Compound; Case; Functional; Remark; Result
gas-phase dissociative electron attachment e⁻ + Zn(SiMe3)2 → Zn(SiMe3)⁻ + SiMe3; -; PBE0-D3(BJ)//ωB97X-D3(BJ); not checked against measurements; minimum energy thermochemically required for the reaction at 0 K 1.81 eV
solid Re(CO)5Br; molecular crystal, space group Pnma, 4 formula units per primitive cell; rev-vdW-DF2; -; "ρ_calc 3.259 g/cc; minimum cell length 6.130 Å; second-longest unit-cell edge 11.452 Å; longest lattice parameter 11.791 Å; wavenumber of the softest optical mode at Γ 26 cm^-1"